Calculated properties

Formula & Symmetry & Case & observed & Functional & Result \\
\hline
tetragonal vanadium thallium fluoride (VTl₂F₄) & I4/mmm & biaxial ε_∥ = -3%, (110) plane & - & r2SCAN & unit cell dimension a 4.149 Å; length of lattice vector c 13.53 Å; mass density 7.651 g/cm³; average nearest-neighbor distance 2.236 Å; shortest V–neighbor distance in the first coordination shell 2.054 Å; longest center-to-vertex distance in the V coordination polyhedron 2.075 Å \\
cubic barium tantalum molybdenum oxide (Ba₂TaMoO₆) & Fm-3m & at a pressure of 10 GPa & - & PBEsol & unit cell dimension a 7.967 Å; mass density 8.506 g/cm³; average nearest-neighbor distance 2.155 Å; avg. NN distance at the Ta site (6 neighbors) 1.988 Å \\
monoclinic cadmium mercury magnesium telluride (Cd₂HgMgTe₄) & Cm & - & - & HSE06 & unit cell dimension a 15.32 Å; lattice constant b 4.629 Å; length of lattice vector c 8.003 Å; mass density 5.707 g/cm³; average nearest-neighbor distance 2.819 Å; conventional-cell β 100.1 ° \\
orthorhombic FeCoPtNi intermetallic & Pmmm & +0.5% uniaxial strain parallel to [010] & - & PBEsol & unit cell dimension a 3.575 Å; lattice constant b 3.626 Å; length of lattice vector c 3.679 Å; mass density 12.83 g/cm³; average nearest-neighbor distance 2.546 Å; shortest Fe–neighbor distance in the first coordination shell 2.546 Å \\
rhombohedral ordered Ge₀.₈Si₀.₂C & R3m & - & - & r2SCAN+rVV10 & unit cell dimension a 3.023 Å; length of lattice vector c 47.57 Å; mass density 5.009 g/cm³; average nearest-neighbor distance 1.883 Å \\
monoclinic In₄GaSb₂As₃ & Cm & biaxial ε_∥ = -0.5%, (100) plane & - & r2SCAN & unit cell dimension a 22.82 Å; lattice constant b 4.365 Å; length of lattice vector c 6.176 Å; mass density 5.588 g/cm³; average nearest-neighbor distance 2.609 Å; shortest Sb–neighbor distance in the first coordination shell 2.653 Å \\
orthorhombic Mg₂Au₂Ga intermetallic & Immm & biaxial ε_∥ = +2%, (010) plane & - & r2SCAN & unit cell dimension a 4.344 Å; lattice constant b 5.493 Å; length of lattice vector c 8.029 Å; mass density 8.881 g/cm³; average nearest-neighbor distance 2.701 Å; shortest Mg–neighbor distance in the first coordination shell 2.865 Å \\
monoclinic Sn₃Ge₂Si₇ & Cm & -1.2% uniaxial strain parallel to [001] & - & r2SCAN & unit cell dimension a 13.43 Å; lattice constant b 4.061 Å; length of lattice vector c 11.42 Å; mass density 4.095 g/cm³; average nearest-neighbor distance 2.428 Å; shortest Sn–neighbor distance in the first coordination shell 2.534 Å \\
TeSeO4 & Ima2 & -3% biaxial strain in the (100) plane & unstrained TeSeO4 (Cc): density 4.927 g/cm³ (X-ray diffraction) & r2SCAN & unit cell dimension a 6.765 Å; lattice constant b 12.17 Å; length of lattice vector c 4.297 Å; mass density 5.078 g/cm³; average nearest-neighbor distance 1.777 Å; shortest Te–neighbor distance in the first coordination shell 1.908 Å \\
Cr2Ir & Cmcm & -3% biaxial strain in the (001) plane & - & r2SCAN & unit cell dimension a 2.589 Å; lattice constant b 13.35 Å; length of lattice vector c 4.252 Å; mass density 13.39 g/cm³; average nearest-neighbor distance 2.552 Å; shortest Cr–neighbor distance in the first coordination shell 2.536 Å \\
B-type scandia & - & at a pressure of 1.5 GPa & Sc2O3 (monoclinic, C2/m) at ambient pressure: density 4.163 g/cm³ & HSE06 & unit cell dimension a 13.19 Å; lattice constant b 3.182 Å; length of lattice vector c 7.965 Å; mass density 4.183 g/cm³; average nearest-neighbor distance 2.064 Å; shortest Sc–neighbor distance in the first coordination shell 2.028 Å \\
orthorhombic Al₄GaNP₄ & Imm2 & - & - & r2SCAN & unit cell dimension a 3.738 Å; lattice constant b 18.76 Å; length of lattice vector c 5.196 Å; mass density 2.876 g/cm³; average nearest-neighbor distance 2.187 Å; shortest Ga–neighbor distance in the first coordination shell 2.174 Å \\